Calculated properties

According to DFT-r2SCAN, tetragonal Cu₂NiZn₃ (P4/mmm) has a ΔEf of -0.15 eV per atom.
According to DFT-r2SCAN, trigonal C₂Mn₃Sn₂V (P3m1) has a ΔEf of -0.10 eV per atom.
According to DFT-r2SCAN, rhombohedral Au₂In₄Ni (R-3m) has a ΔEf of -0.22 eV per atom.
At the mBEEF level, tetragonal Mg₂Nb₂Ti (I4/mmm) shows a ΔEf of 0.14 eV per atom.
According to DFT (LDA), orthorhombic N₂TiWZr₂ (Amm2) (remark: doubtful: it includes the strain energy of another functional's geometry) has a ΔEf of -1.44 eV per atom.
At the DFT (LDA) level, triclinic PSSe₂Zn (P-1) (remark: doubtful: it includes the strain energy of another functional's geometry) shows a ΔEf of -0.34 eV per atom.
According to optPBE-vdW, orthorhombic AgCuZr₄ (Cmmm) has a ΔEf of -0.12 eV per atom.
At the r2SCAN+rVV10 level, rhombohedral BaFGe (R-3m) (remark: doubtful: it includes the strain energy of another functional's geometry) shows a ΔEf of -2.40 eV per atom.
According to DFT-PBEsol, AgBa2TlI6 (R3) has a ΔEf of -1.37 eV per atom.
Measurements on Na2TeO3 (P21/c) find a formation enthalpy of -1003 kJ/mol, or -1.733 eV/atom. At the DFT-r2SCAN level, trigonal sodium tellurite (P321) shows a ΔEf of -1.56 eV per atom.
At the DFT-HSE06 level, monoclinic F₂NaO₂ (C2/m) shows a ΔEf of -0.81 eV per atom.
According to MS-PBEl, trigonal HgSeSn (P3m1) has a ΔEf of -0.20 eV per atom.
According to RPA@r2SCAN, SnGeHfO6 (P312) has a ΔEf of -2.37 eV per atom.
At the PET-MAD-S 1.6 (machine-learned potential) level, cubic CuTaTiW (F-43m) shows a ΔEf of 0.08 eV per atom.
According to DFT (LDA), hexagonal Li₅Ni (P-62m) has a ΔEf of 0.08 eV per atom.
According to DFT-r2SCAN, HfZr2Pt3Zn3 (Amm2) has a ΔEf of -0.90 eV per atom.
At the DFT-r2SCAN level, CNb₂Sb MAX phase shows a ΔEf of -0.51 eV per atom.
According to DFT-PBEsol, orthorhombic CaO₄Y₂ (Cmcm) has a ΔEf of -3.41 eV per atom.
According to DFT-r2SCAN, tetragonal ClNa₂ORb (P4/mbm) has a ΔEf of -1.58 eV per atom.
According to DFT-PBEsol, Ba4H4At3Br (I4mm) has a ΔEf of -1.31 eV per atom.
At the DFT-HSE06 level, TaNbMn2 (P4/mmm) (remark: doubtful: it includes the strain energy of another functional's geometry) shows a ΔEf of 0.45 eV per atom.
At the DFT-r2SCAN level, rhombohedral LaRbSeTe (R3m) shows a ΔEf of -1.93 eV per atom.
According to DFT-r2SCAN, tetragonal Cl₂F₄K₂S (I4/m) has a ΔEf of -1.87 eV per atom.
According to SevenNet-l3i5 (machine-learned potential), W2VMoC4 (R3m) has a ΔEf of 0.03 eV per atom.